DFT results

[r²SCAN] Y6AuZn5 [Cmmm]: real part of the dielectric function at 633 nm = 1.2, imaginary part of the dielectric function at 633 nm = 16
[r²SCAN] AgAl [P4/nmm]: real part of the dielectric function at 633 nm = -15, imaginary part of the dielectric function at 633 nm = 20
[r²SCAN] simple cubic barium bismuthate: real part of the dielectric function at 633 nm = 0.92, imaginary part of the dielectric function at 633 nm = 0.22
[r²SCAN] Mg8Rh2Pd [C2/m]: real part of the dielectric function at 633 nm = -5.4, imaginary part of the dielectric function at 633 nm = 13
[r²SCAN] LaCo2Al10 [Cmcm]: real part of the dielectric function at 633 nm = 0.04, imaginary part of the dielectric function at 633 nm = 35
[r²SCAN] LuAlB4 [Pbam]: real part of the dielectric function at 633 nm = -0.80, imaginary part of the dielectric function at 633 nm = 10
[r²SCAN] Nd3Tl [Pm-3m]: real part of the dielectric function at 633 nm = -9.1, imaginary part of the dielectric function at 633 nm = 23
[r2SCAN+rVV10] WMoTe2S2 [P-6m2]: real part of the dielectric function at 633 nm = 14, imaginary part of the dielectric function at 633 nm = 13
[r²SCAN] L21 ScNi2Sn: real part of the dielectric function at 633 nm = -4.1, imaginary part of the dielectric function at 633 nm = 19
[r²SCAN] Ca2NiCu3Sb4 [P-4m2]: real part of the dielectric function at 633 nm = 6.7, imaginary part of the dielectric function at 633 nm = 8.3
[r²SCAN] Rh2PdZn3 [Cmmm]: real part of the dielectric function at 633 nm = -2.2, imaginary part of the dielectric function at 633 nm = 17
[r²SCAN] LaNiSb2 [P4/nmm]: real part of the dielectric function at 633 nm = 1.9, imaginary part of the dielectric function at 633 nm = 11
[r²SCAN] L12 Fe3Ge: real part of the dielectric function at 633 nm = -7.6, imaginary part of the dielectric function at 633 nm = 23
[r²SCAN] Ba2Pd6AgGe [C2/m]: real part of the dielectric function at 633 nm = 2.8, imaginary part of the dielectric function at 633 nm = 19
[r²SCAN] SrAg3Ge [I4mm]: real part of the dielectric function at 633 nm = 4.4, imaginary part of the dielectric function at 633 nm = 20
[r2SCAN+rVV10] Ba3In2SnBi6 [P-3m1]: real part of the dielectric function at 633 nm = -6.1, imaginary part of the dielectric function at 633 nm = 20
[r²SCAN] Zr3Zn2 [C2/m]: real part of the dielectric function at 633 nm = 2.7, imaginary part of the dielectric function at 633 nm = 24
[r²SCAN] Rh2CrSn [P4/mmm]: real part of the dielectric function at 633 nm = -2.3, imaginary part of the dielectric function at 633 nm = 21
[r²SCAN] CaLaZn2Ga2 [P-3m1]: real part of the dielectric function at 633 nm = -3.8, imaginary part of the dielectric function at 633 nm = 17
[r²SCAN] VNi2Ir [I-4m2]: real part of the dielectric function at 633 nm = 12, imaginary part of the dielectric function at 633 nm = 49
[r²SCAN] YAg2 [Imma]: real part of the dielectric function at 633 nm = -12, imaginary part of the dielectric function at 633 nm = 9.1
[r²SCAN] Y4Ni2InSn4 [C2/m]: real part of the dielectric function at 633 nm = 4.0, imaginary part of the dielectric function at 633 nm = 20
[r2SCAN+rVV10] Ba2AuTe3 [Cmcm]: real part of the dielectric function at 633 nm = 5.7, imaginary part of the dielectric function at 633 nm = 1.4
[r²SCAN] Sr2AlSn [P2_1/m]: real part of the dielectric function at 633 nm = 5.7, imaginary part of the dielectric function at 633 nm = 15